Cu3Au-type InPt₃, arsenic on the indium site (As_{In}), 25% As / MS-B86bl / N(E) within ~0.4 eV of E_F 0.558 states/eV per atom
rock-salt AgCl [Fm-3m], (001) surface, 13.6 Å film / DFT-LDA (remark: doubtful: it includes the strain energy of another functional's geometry) / surface energy γ 0.37 J m-2